Calculated properties

At the PBEsol on HSE06 geometries level, a Ru atom occupying an Al lattice site in α-aluminum(III) oxide (charge -2, spin 1/2, about C1 symmetry, nucleus: O with 4 Al at 1.84 to 2.02 Å, 4.77 Å from the atom with the most spin) (remark: this charge is never the stable one) shows an isotropic ¹⁷O hyperfine coupling a of -14.0 MHz, an axial ¹⁷O hyperfine coupling b (A∥ = a + 2b) of -0.83 MHz, a quadrupole coupling eQVzz/h of ¹⁷O of 3.25 MHz and a net spin on the atom (in its Voronoi cell) of 0.007 electrons.
At the PBEsol on HSE06 geometries level, Tc on Hf's site in monoclinic HfO2 in P21/c (charge +2, spin 1/2, about C1 symmetry, nucleus: O with 1 Tc at 1.98 Å and 2 Hf at 2.10 to 2.12 Å, 1.98 Å from the atom with the most spin) shows an isotropic ¹⁷O hyperfine coupling a of -0.32 MHz, an axial ¹⁷O hyperfine coupling b (A∥ = a + 2b) of -4.34 MHz, a quadrupole coupling eQVzz/h of ¹⁷O of -4.56 MHz and a net spin on the atom (in its Voronoi cell) of 0.021 electrons.
According to HSE, a defect pair of a B atom occupying a Mg lattice site and a Sc atom occupying a Mg lattice site in magnesium monoxide (charge +1, spin 1/2, about Cs symmetry, nucleus: O with 6 Mg at 2.09 to 2.12 Å, 2.99 Å from the atom with the most spin) has an isotropic ¹⁷O hyperfine coupling a of -7.12 MHz, an axial ¹⁷O hyperfine coupling b (A∥ = a + 2b) of -0.36 MHz, a quadrupole coupling eQVzz/h of ¹⁷O of 0.47 MHz, a field-gradient asymmetry η of 0.04, a net spin on the atom (in its Voronoi cell) of 0.002 electrons and a net s spin on the atom (in its PAW sphere) of 0.001 electrons.
According to DD-PBE0 on HSE06 geometries, Al on Si's site next to interstitial H in HfSiO4 in I41/amd (charge -1, spin 1/2, about C1 symmetry, nucleus: O with 1 Al at 1.75 Å, 1 H at 1.90 Å and 2 Hf at 2.04 to 2.20 Å, 1.9 Å from the atom with the most spin) (remark: this charge is never the stable one) has an isotropic ¹⁷O hyperfine coupling a of -62.8 MHz, an axial ¹⁷O hyperfine coupling b (A∥ = a + 2b) of -20.4 MHz, a quadrupole coupling eQVzz/h of ¹⁷O of 0.82 MHz and a net spin on the atom (in its Voronoi cell) of 0.117 electrons.
According to r2SCAN on HSE06 geometries, a Co atom occupying a Zr lattice site in monoclinic zirconium(IV) oxide in #14 (charge +1, spin 2, about C1 symmetry, nucleus: O with 1 Co at 1.94 Å and 3 Zr at 2.23 to 2.35 Å, 1.94 Å from the atom with the most spin) (remark: a lower, rearranged state exists; the ground state is unsure; in a test radical the isotropic part was over 25% off the all-electron value) has an isotropic ¹⁷O hyperfine coupling a of -4.74 MHz and an axial ¹⁷O hyperfine coupling b (A∥ = a + 2b) of 1.32 MHz.
At the HSE level, a defect pair of an Al atom occupying an Y lattice site and an Al atom occupying an Y lattice site in cubic yttrium sesquioxide (charge +1, spin 1/2, on the Y site with 6 O at a mean 2.28 Å and the Y site with 6 O at a mean 2.28 Å, about C1 symmetry, nucleus: O with 1 Al at 1.97 Å and 2 Y at 2.50 to 2.52 Å, with the most spin) (remark: a lower, rearranged state exists) shows an isotropic ¹⁷O hyperfine coupling a of -48.6 MHz, an axial ¹⁷O hyperfine coupling b (A∥ = a + 2b) of -124 MHz, a quadrupole coupling eQVzz/h of ¹⁷O of -13.7 MHz, a field-gradient asymmetry η of 0.25, a net spin on the atom (in its Voronoi cell) of 0.836 electrons and a net s spin on the atom (in its PAW sphere) of 0.012 electrons.
At the r2SCAN on HSE06 geometries level, a defect pair of a F atom occupying an O lattice site and a Mg atom occupying a Ga lattice site in beta-gallium sesquioxide (charge +1, spin 1/2, on the O site with 3 Ga at a mean 1.91 Å and the Ga site with 6 O at a mean 2.00 Å, about C1 symmetry, nucleus: O with 3 Ga at 1.85 to 1.93 Å, 2.77 Å from the atom with the most spin) (remark: in a test radical the isotropic part was over 25% off the all-electron value) shows an isotropic ¹⁷O hyperfine coupling a of -5.89 MHz and an axial ¹⁷O hyperfine coupling b (A∥ = a + 2b) of -8.00 MHz.
According to HSE, W on Hf's site next to a vacancy of O in HfZrO4 in Pc (polar orthorhombic phase, Hf and Zr in alternate (001) planes, charge -1, spin 1/2, on the O site with 1 Hf and 2 Zr at a mean 2.11 Å, about C1 symmetry, nucleus: O with 2 Zr at 2.10 to 2.17 Å, 1 Hf at 2.18 Å and 1 W at 2.28 Å, 2.28 Å from the atom with the most spin) (remark: this charge is never the stable one; the ground state is unsure) has an isotropic ¹⁷O hyperfine coupling a of -2.61 MHz, an axial ¹⁷O hyperfine coupling b (A∥ = a + 2b) of -3.17 MHz, a quadrupole coupling eQVzz/h of ¹⁷O of -2.20 MHz, a field-gradient asymmetry η of 0.48, a net spin on the atom (in its Voronoi cell) of 0.025 electrons and a net p spin on the atom (in its PAW sphere) of 0.005 electrons.